First-principles data

[DFT (PBEsol)] Si5C (P2/m), B atom occupying a C lattice site (B(C)), 1/4 substitution: substitution energy = -1.1 eV
[SOGGA] TaFe2Al (P4/mmm), Zn substituting for Al, 1 in 8 (remark: doubtful: it includes the strain energy of another functional's geometry): substitution energy = 1.2 eV
[hybrid DFT (HSE06)] Ni5Si2 (P2/m), Au atom occupying a Ni lattice site (Au(Ni)) (11-fold site), 1/20 substitution: substitution energy = 1.0 eV
[vdW-DF-cx] monoclinic As2Se3 (P21/c), Pb atom occupying an As lattice site (Pb(As)) (site 2 of 2), 1/16 substitution (remark: doubtful: it includes the strain energy of another functional's geometry): substitution energy = 0.0 eV